- Ag2CdGeSeTe3 (Cm): HSE06 electron effective mass 0.08 m₀
- MgZnHfO4 (Cm): r2SCAN electron effective mass 0.42 m₀